formula  space group  case  method  remark  ω_max(Γ) [cm^-1]
Al2Ga3P3Sb2  No. 44  (001)-plane biaxial strain: -3%  PBEsol  without LO-TO splitting  425